| Compound | Symmetry | System | Functional | Remark | Isotropic hyperfine coupling constant a_iso for ¹¹⁵In [MHz] | b(¹¹⁵In) (A∥ = a + 2b) [MHz] |
|---|---|---|---|---|---|---|
| indium phosphide | - | C–C defect pair (C(P)–C(P)), charge +1, spin 1/2, about Cs symmetry, nucleus: In with 1 C at 2.35 Å, 2 P at 2.61 Å and 1 In at 3.08 Å, 3.75 Å from the atom with the most spin | DD-PBE0 on HSE06 geometries | this charge is never the stable one; the isotropic part lacks core polarization | 910 | 26.6 |
| bixbyite indium oxide | - | Hf–Zn defect pair (Hf(In)–Zn(In)), charge +1, spin 1/2, on the In site with 6 O at a mean 2.19 Å and the In site with 6 O at a mean 2.19 Å, about C1 symmetry, nucleus: In with 6 O at 2.12 to 2.34 Å, 4.77 Å from the atom with the most spin | DD-PBE0 on HSE06 geometries | a lower, rearranged state exists; the isotropic part lacks core polarization | -141 | 2.75 |
| IGZO | P2/m | N–vacancy defect pair (N(O)–V(In)), Ga and Zn ordered in rows, charge -1, spin 1/2, on the In site with 6 O at a mean 2.19 Å and the O site with 1 Ga and 3 In at a mean 2.15 Å, about C1 symmetry, nucleus: In with 5 O at 2.03 to 2.18 Å, 3.34 Å from the atom with the most spin | DD-PBE0 on HSE06 geometries | this charge is never the stable one; the isotropic part lacks core polarization | -6.19 | 1.13 |